First-principles data

Q: What does GGA-PBEsol give for wurtzite MgO (P63mc) (at 1.5 GPa)?
A: The harmonic mean of the directional hole effective masses is 0.842 m_0.

Task: estimate the LDA result for Be₂ClN₂Y (P-6m2) ((0001) biaxial strain, ε = +1.6%) (remark: doubtful).
Answer: harmonic mean of the directional hole effective masses 1.371 m_0

Task: estimate the vdW-DF result for S₃SeSn₂ (Imm2) (ε = +2.4% along [100], all other strain components zero) (remark: doubtful).
Answer: harmonic mean of the directional hole effective masses 0.922 m_0

Q: What does GGA-PBEsol give for H₂NaO₂Rb (Pm) (remark: doubtful)?
A: The harmonic mean of the directional hole effective masses is 1.652 m_0.

Q: What does GGA-PBE give for CuAu-ordered AlAs₂Ga ((001) biaxial strain, ε = -0.5%)?
A: The harmonic mean of the directional hole effective masses is 0.137 m_0, the E_strained − E_unstrained is 0.428 meV per atom and the average in-plane stress (tensile positive) is -0.543 GPa.

Q: What does GGA-PBE give for monoclinic HfO₂ ((010) biaxial strain, ε = -3%)?
A: The harmonic mean of the directional hole effective masses is 1.097 m_0 and the average in-plane stress (tensile positive) is -8.175 GPa.

Q: What does GGA-PBE give for P₂SnZn (I-42d) (in the unit cell of ZnGeP₂)?
A: The harmonic mean of the directional hole effective masses is 0.185 m_0.

Task: estimate the GFN1-xTB (tight binding) result for GeSi₁₁ (Pmm2) (+2% axial strain in the [010] direction).
Answer: harmonic mean of the directional hole effective masses 0.298 m_0, E_strained − E_unstrained 3.231 meV per atom and uniaxial stress (tension positive) 2.307 GPa

Q: What does GGA-PBE give for GeMgO₆SiZn (R3) (-0.5% axial strain in the [0001] direction)?
A: The harmonic mean of the directional hole effective masses is 2.843 m_0, the E_strained − E_unstrained is 0.251 meV per atom and the uniaxial stress (tension positive) is -1.291 GPa.

Q: What does GGA-PBE give for Cu₇InO₄ (C2/m) (-1% axial strain in the [001] direction)?
A: The harmonic mean of the directional hole effective masses is 1.429 m_0, the E_strained − E_unstrained is 0.106 meV per atom and the uniaxial stress (tension positive) is -0.207 GPa.

Q: What does GGA-PBEsol give for BIn₃P₄ (P-43m) (external pressure of 0.5 GPa) (remark: doubtful)?
A: The harmonic mean of the directional hole effective masses is 0.463 m_0.

Q: What does GGA-PBE give for double perovskite AlO₆SbSr₂ (remark: doubtful)?
A: The harmonic mean of the directional hole effective masses is 0.968 m_0.